Simulation summary

In/Lu co-doped rocksalt AlN with 4.17% In and 4.17% Lu on the cation sites (cell and ions relaxed to zero stress, single Al₄₄In₂Lu₂N₄₈ SQS cell) was studied in r2SCAN+rVV10, where its ECN of N equals 5.8 and its mean bond length around N equals 2.044 Å.